Simulation summary

| Compound | Case | Functional | Remark | IP [eV] |
|---|---|---|---|---|
| GaIn5Se6 | sheet | PBE | doubtful | 5.98 |